Calculated properties

| compound | space group | case | theory | result | measured |
|---|---|---|---|---|---|
| cubic perovskite BZO | - | - | DFT-PBEsol | wavenumber of the lowest-lying optical phonon at the Brillouin zone centre (negative if imaginary) 88.50 1/cm; average ε∞ 4.933; polarization-averaged long-wavelength refractive index 2.221; extraordinary minus ordinary refractive index 0.000 | electronic permittivity 4 |
| ordered Hf₁.₅Zr₀.₅Sn | P4̄m2 | -1.5% (001) biaxial strain | DFT-PBEsol | wavenumber of the lowest-lying optical phonon at the Brillouin zone centre (negative if imaginary) 65.07 1/cm | - |
| Nb3Te2 | I4/mmm | - | r2SCAN+D3(BJ) | wavenumber of the lowest-lying optical phonon at the Brillouin zone centre (negative if imaginary) 50.28 1/cm | - |
| Co₃Fe | R3̄m | - | DFT-PBEsol | wavenumber of the lowest-lying optical phonon at the Brillouin zone centre (negative if imaginary) 101.3 1/cm | - |
| SnSi3Ge6 | Cm | at 8 GPa | DFT-r2SCAN | wavenumber of the lowest-lying optical phonon at the Brillouin zone centre (negative if imaginary) 61.90 1/cm | - |
| HfNbCu | P4/nmm | - | PET-MAD-S 1.6 (machine-learned potential) | wavenumber of the lowest-lying optical phonon at the Brillouin zone centre (negative if imaginary) 61.13 1/cm | - |
| HfZr2VN4 | P3m1 | - | PET-OMat-S (machine-learned potential) | wavenumber of the lowest-lying optical phonon at the Brillouin zone centre (negative if imaginary) 84.74 1/cm | - |
| ZnNiTe | F4̄3m | - | PET-OMat-S (machine-learned potential) | wavenumber of the lowest-lying optical phonon at the Brillouin zone centre (negative if imaginary) 126.1 1/cm | - |